First-principles data

KNaZnP2O7 (P21/c) by DFT (r2SCAN) -> highest lattice vibrational frequency 1219 cm-1, highest long-wavelength LO phonon frequency ωLO 1219 cm-1, mean phonon frequency 445 cm-1, equivalent Debye temperature for the first phonon frequency moment 853 K, maximum phonon gap 167 cm-1, zero-point vibrational energy 82.7 meV/atom
antimony(III) sulfide (C2/m) by r²SCAN+rVV10 -> highest lattice vibrational frequency 352 cm-1, highest long-wavelength LO phonon frequency ωLO 351 cm-1
H3La3O8V (P2_1/m) by r²SCAN+U -> highest lattice vibrational frequency 3768 cm-1, highest long-wavelength LO phonon frequency ωLO 3768 cm-1, mean phonon frequency 568 cm-1, equivalent Debye temperature for the first phonon frequency moment 1089 K, maximum phonon gap 2825 cm-1, zero-point vibrational energy 105.6 meV/atom
CsTiCl3 (C2/m) by r²SCAN+U+rVV10 (remark: may be too low, without LO-TO splitting) -> highest lattice vibrational frequency 319 cm-1